Calculated properties

crystal	symmetry	functional	result
Ta4GaGe	No. 124	DFT (r2SCAN)	average Bader volume of Ta 16.8 Å^3; average Bader volume of Ga 16.1 Å^3; average Bader volume of Ge 17.1 Å^3
CaAg2TiF8	No. 10	DFT (r2SCAN)	average Bader volume of Ag 20.3 Å^3; average Bader volume of Ca 12.6 Å^3; average Bader volume of Ti 6.5 Å^3; average Bader volume of F 14.9 Å^3
ScHfFeCo	No. 216	DFT (r2SCAN)	average Bader volume of Sc 10.2 Å^3; average Bader volume of Hf 14.8 Å^3; average Bader volume of Fe 18.3 Å^3; average Bader volume of Co 18.3 Å^3
YPd8Ga4	No. 139	DFT (r2SCAN)	average Bader volume of Y 14.7 Å^3; average Bader volume of Pd 17.7 Å^3; average Bader volume of Ga 12.2 Å^3
Zr6BSb2	No. 189	DFT (r2SCAN)	average Bader volume of Zr 17.8 Å^3; average Bader volume of B 17.8 Å^3; average Bader volume of Sb 30.4 Å^3
PbSnCl6	R-3	r2SCAN+rVV10	average Bader volume of Pb 24.6 Å^3; average Bader volume of Sn 12.5 Å^3; average Bader volume of Cl 30.0 Å^3
Ba2Au3InAl4	No. 115	DFT (r2SCAN)	average Bader volume of Ba 25.7 Å^3; average Bader volume of Au 34.5 Å^3; average Bader volume of In 27.1 Å^3; average Bader volume of Al 13.0 Å^3
Y2Ni3ZnGa4	P-4m2	DFT (r2SCAN)	average Bader volume of Y 15.5 Å^3; average Bader volume of Ni 16.6 Å^3; average Bader volume of Zn 15.8 Å^3; average Bader volume of Ga 17.0 Å^3